The reaction O-H* + InMe3 → O-InMe2* + CH4 (first ligand exchange) on α-quartz SiO$_{2}$(10$\bar{1}$0), vicinal silanol coverage 7.6 nm⁻² (1.31 nm² supercell) was studied in RPBE//r2SCAN+rVV10 (remark: r2SCAN+rVV10 missed its lab check on barriers), where its E$_{a}$ (relative to the adsorbed state) equals 0.42 eV, its ΔE‡ measured from the infinitely separated reactants equals 0.61 eV, its reverse barrier from the adsorbed products equals 1.77 eV and its overall activation energy, largest rise from any state to a later one, with desorption included equals 0.61 eV.